{"formula": "(001) Na3AsS4 surface", "sg": "P-42_1c", "case": "18.0 Å film", "xc": "PBE", "surface energy [J/m²]": 0.24}
{"formula": "(010) Mg2Cu surface", "sg": "Fddd", "case": "4.5 Å film", "xc": "r2SCAN", "mean distance to the nearest neighbour [Å]": 2.526, "distance between the film's outermost nuclei [Å]": 3.409, "shortest distance between two atoms [Å]": 2.378}